Compound, Symmetry, System, Theory, Remark, Result
"SiCl₄ on the bare dimer-reconstructed (100) surface of diamond, (2×1) with symmetric dimers", -, "molecular adsorption, coverage 0.99 nm⁻²", r²SCAN+rVV10, "a lower magnetic state wasn't used; at best metastable, as a reacted form is lower in r2SCAN+rVV10", closest nonbonded contact between adsorbate Cl and surface C 3.40 angstrom; largest change in silicon-chlorine bond length on adsorption 0.004 angstrom
SiH3 adsorbed on Ni-terminated δ-Ni2Si(100) (axes b < a < c) precovered with 1.9 (EtCp) per nm², -, 1.57 nm² cell, RPBE//rev-vdW-DF2, the same calculation in rev-vdW-DF2 missed its lab check on clean surfaces; the clean surface's cell may differ in width, change in adsorption energy relative to the clean surface (positive = weaker binding) 1.11 eV
Ca-doped zincblende Al₀.₇₅Sc₀.₂₅N (6.25% cation substitution) with charge-compensating vacancies on 2.08% of the N sites, -, "stress-free, Al₃₃Sc₁₂Ca₃N₄₇ SQS supercell, one configuration", LDA, not checked against measurements, total energy difference with respect to the wurtzite phase 128.7 meV per formula unit
Rh₂Si, "Pnma, No. 62", substitutional Rh on the Si sublattice paired with a single Si vacancy, PBEsol, not checked against measurements, Eb (> 0 is attractive) for Si vacancy and Rh on Si's site 0.10 eV
"monoclinic ZrO₂(1̄11), hydroxylated (4.5 bridging OH per nm²)", -, "reaction Hf(OtBu)4 → Hf(OtBu)3* + OtBu* (Hf(OtBu)4 = tetrakis(tert-butoxo)hafnium), 1.33 nm² periodic slab, gas held at 10 Pa", transition-state theory on HSE06-D3(BJ)//r²SCAN+rVV10, "r2SCAN+rVV10 missed its lab check on sticking probabilities; a lower path may exist; crowded by its periodic images; includes a rearrangement of the surface; the product can fall back, so it assumes a further step that takes 1 s; the saddle may be that of another motion; with estimated vibrations", "log10(r_net / s⁻¹) per site at 150 °C, competing reactions neglected -7.6; log10(r_net / s⁻¹) per site at 250 °C, competing reactions neglected -6.0; log10(r_net / s⁻¹) per site at 350 °C, competing reactions neglected -5.0; log10(r_net / s⁻¹) per site at 450 °C, competing reactions neglected -5.4"
AuAl₂, "Fm3̄m, No. 225", "one Cl atom captured by the Au monovacancy, Cl adjacent to 8 Al", PBEsol on rescaled r²SCAN geometries, not checked against measurements, "Eb of interstitial Cl to the vacancy (no ZPE, Eb > 0 for attraction) 2.54 eV"
Ru₂Si, "Pnma, No. 62", C interstitial (Cᵢ), r2SCAN, not checked against measurements, "relative formation energy of C (most stable site = 0) under extreme Ru-rich conditions, at which a native defect forms at no energy cost 0.00 eV; relative formation energy of C (most stable site = 0) under extreme Si-rich conditions, at which a native defect forms at no energy cost 0.00 eV; E_f − E_f,min for C sites at mid-range chemical potentials 0.00 eV"
C1 (CaF2-type) NiSi₂ with Ni substituted on Si sites at the Σ11 (113)[11̄0] symmetric tilt grain boundary, -, boundary-plane supercell of 0.72 nm² containing one antisite atom, RPBE, not checked against measurements, "E_seg(free surface) − E_seg(interface) per antisite atom in the Rice-Wang model, with E_seg negative if bound and the surface site the one left by cleavage 1.12 eV"
"Al-terminated C15 Al2La(111) with a flat, clean surface", -, "termination with the outermost layer 1.76 Å above the (La) layer beneath it, primitive surface unit cell", LAK + Boltzmann transport, the same calculation in r2SCAN missed its lab check on pure metals, "diffuse scattering fraction 1 - p (0 for specular scattering) 0.894; one surface's contribution to (ρ − ρ0)d in a thick film 28.10 μΩ cm nm; 1 - p, unrelaxed (0 for a specular surface) 0.908; resistivity increase due to surface scattering times film thickness, per surface, for thick films with specularity set to zero 31.44 μΩ cm nm"
otherwise H-covered Si(001)-(2×1) with SB steps (nonrebonded), -, "reaction SiH4(g) → SiH3* + H* (dissociative adsorption) at two neighbouring atoms of a step's edge (bare Si and bare Si), surface supercell of 4.73 nm²", r²SCAN+rVV10, not checked against measurements, E_ads before reaction (negative = bound) -0.21 eV; E(product) − E(separated reactants) -2.29 eV
the gas-phase dissociation hmds → (CH3)3SiN + SiMe3, -, parent molecule: bis(trimethylsilyl)aminyl radical, PBE0-D3(BJ)//ωB97X-D3(BJ), not checked against measurements, ΔE_diss(0 K) 4.26 eV
clean (100)-oriented TiN surface, -, "tricarbonyl(trimethylenemethane)ruthenium adsorbed on a full inhibitor layer of thiophene (bound by thiophene → C4H3S* + ½ H2; 3.9 per nm²), supercell area of 1.78 nm²", rev-vdW-DF2//r²SCAN+rVV10, not checked against measurements, molecular ΔE_ads (negative for binding) -0.58 eV